DFT results

crystal & space group & method & calculated density [g/cm3] & mean NN distance [Å] & lattice constant a [Å] & c lattice constant [Å] & ⟨d⟩ from the Ga site to its 4 NNs [Å] \\
\hline
Ga6P2As3Sb & P-4m2 & DFT-r2SCAN & 5.015 & 2.438 & 4.012 & 17.00 & 2.458 \\